| Formula | Space group | System | Method | Result |
|---|---|---|---|---|
| TaTiSiGe(100) surface | Pmmn | 5.4 Å thick film | DFT-PBE | ⟨dNN⟩ 2.560 angstrom; slab thickness between the outermost nuclei 4.040 angstrom; minimum interatomic distance 2.410 angstrom |
| Co₂MoTi₃(110) surface | Fmm2 | 4.3 Å thick film | DFT-PBE | ⟨dNN⟩ 2.342 angstrom; slab thickness between the outermost nuclei 2.804 angstrom; minimum interatomic distance 2.229 angstrom |
| 2H epsilon-GaSe | - | isolated sheet, 3-layer-thick film | PBE+D3(BJ) | ⟨dNN⟩ 2.468 angstrom; distance between the outermost atomic planes 20.71 angstrom; avg. interlayer spacing 7.943 angstrom |
| ScTe₂Sb₃Se(11-20) surface | R3m | 4.2 Å thick film | DFT-PBE | ⟨dNN⟩ 2.734 angstrom; slab thickness between the outermost nuclei 4.728 angstrom; minimum interatomic distance 2.618 angstrom |
| NbPSe(100) surface | Immm | 3.4 Å thick film | DFT-PBEsol | ⟨dNN⟩ 2.411 angstrom; slab thickness between the outermost nuclei 2.986 angstrom; minimum interatomic distance 2.286 angstrom |
| ZnSiP₂(11-20) surface | R3m | 5.7 Å thick film | DFT-PBEsol | ⟨dNN⟩ 2.231 angstrom; slab thickness between the outermost nuclei 4.466 angstrom; minimum interatomic distance 2.166 angstrom |
| GaPd₂Sb(100) surface | Pmn2₁ | 5.6 Å thick film | DFT-PBEsol | ⟨dNN⟩ 2.525 angstrom; slab thickness between the outermost nuclei 3.971 angstrom; minimum interatomic distance 2.476 angstrom |
| Al₂CoRu(110) surface | P4/mmm | 6.2 Å thick film | DFT-PBEsol | ⟨dNN⟩ 2.472 angstrom; slab thickness between the outermost nuclei 4.155 angstrom; minimum interatomic distance 2.400 angstrom |
| TiSi | - | film with its surfaces parallel to the (110) planes, about 7 Å thick, with germanium in place of the outermost silicon | DFT-PBE | ⟨dNN⟩ 2.519 angstrom; distance between the outermost atomic planes 6.144 angstrom; separation between a replacement atom and the closest atom in the rest of the thin film 2.620 angstrom |
| Cs | P63/mmc | (0001) surface, 8.8 Å film | DFT-PBE | ⟨dNN⟩ 5.463 angstrom; slab thickness between the outermost nuclei 4.424 angstrom; minimum interatomic distance 5.463 angstrom |
| Zr₂CN(10-10) surface | R-3m | 3.8 Å thick film | DFT-PBEsol | ⟨dNN⟩ 2.135 angstrom; slab thickness between the outermost nuclei 2.282 angstrom; minimum interatomic distance 2.106 angstrom |
| NiPtGe₂(010) surface | Pmc2₁ | 11.9 Å thick film | DFT-PBEsol | ⟨dNN⟩ 2.391 angstrom; slab thickness between the outermost nuclei 10.47 angstrom; minimum interatomic distance 2.358 angstrom |
| MgSiTe₃ | R3m | isolated sheet, 2-layer-thick film | rVV10 | ⟨dNN⟩ 2.823 angstrom; distance between the outermost atomic planes 17.43 angstrom; avg. interlayer spacing 10.36 angstrom |
| TiHfSi₄(010) surface | Amm2 | 5.4 Å thick film | DFT-PBEsol | ⟨dNN⟩ 2.506 angstrom; slab thickness between the outermost nuclei 3.836 angstrom; minimum interatomic distance 2.374 angstrom |
| Al3NP2 | P3m1 | (11-20) surface, 5.4 Å film | DFT-PBEsol | ⟨dNN⟩ 2.094 angstrom; slab thickness between the outermost nuclei 4.349 angstrom; minimum interatomic distance 1.814 angstrom |
| cubic TiC(001) surface | - | 17.2 Å thick film | DFT-PBEsol | ⟨dNN⟩ 2.119 angstrom; slab thickness between the outermost nuclei 15.13 angstrom; minimum interatomic distance 2.065 angstrom |
| Al₂Ga₂PdGe(11-20) surface | R3m | 6.4 Å thick film | DFT-PBEsol | ⟨dNN⟩ 2.536 angstrom; slab thickness between the outermost nuclei 4.849 angstrom; minimum interatomic distance 2.485 angstrom |
| Ta2AsP | P-6m2 | (11-20) surface, 5.0 Å film | DFT-PBE | ⟨dNN⟩ 2.549 angstrom; slab thickness between the outermost nuclei 4.164 angstrom; minimum interatomic distance 2.508 angstrom |
| NiPdSi₂(100) surface | Pmn2₁ | 3.4 Å thick film | DFT-PBE | ⟨dNN⟩ 2.237 angstrom; slab thickness between the outermost nuclei 1.938 angstrom; minimum interatomic distance 2.189 angstrom |
| L12 Pt₃Ag(111) surface | - | 4.5 Å thick film | DFT-PBEsol | ⟨dNN⟩ 2.717 angstrom; slab thickness between the outermost nuclei 2.828 angstrom; minimum interatomic distance 2.686 angstrom |
| Heusler Pd₂LiGe(110) surface | Fm-3m | 10.6 Å thick film | DFT-r2SCAN | ⟨dNN⟩ 2.557 angstrom; slab thickness between the outermost nuclei 9.276 angstrom; minimum interatomic distance 2.492 angstrom |
| PbGe(11-20) surface | P3m1 | 5.8 Å thick film | DFT-PBEsol | ⟨dNN⟩ 2.773 angstrom; slab thickness between the outermost nuclei 4.755 angstrom; minimum interatomic distance 2.507 angstrom |
| GeS₂ | P4₂/nmc | isolated sheet, 4-layer-thick film | PBE+D3(BJ) | ⟨dNN⟩ 2.253 angstrom; distance between the outermost atomic planes 19.21 angstrom; avg. interlayer spacing 5.448 angstrom |
| GaIn₂Sb₂As(010) surface | Cm | 4.5 Å thick film | DFT-PBE | ⟨dNN⟩ 2.592 angstrom; slab thickness between the outermost nuclei 3.040 angstrom; minimum interatomic distance 2.466 angstrom |